{"formula": "CuP2", "sg": "P2_1/c", "case": "at the r²SCAN equilibrium geometry", "xc": "an optimally tuned hybrid with spin-orbit coupling", "calculated lowest direct bandgap [eV]": 1.42}
{"formula": "Li2SO4·H2O", "sg": "P2_1", "case": "at the r²SCAN equilibrium geometry", "xc": "mTASK", "calculated lowest direct bandgap [eV]": 9.84}